{"formula": "AgCu2SbTe4(114)", "sg": "No. 121", "xc": "DFT (r2SCAN)", "surface energy per unit area [J/m2]": 0.33}
{"formula": "K2PdSe2", "sg": "Immm", "xc": "DFT (r2SCAN)", "rigidity modulus [GPa]": 16, "Young's modulus [GPa]": 42}